- hexagonal ScGaO3 [P63cm]: r2SCAN formation energy -3.00 eV/atom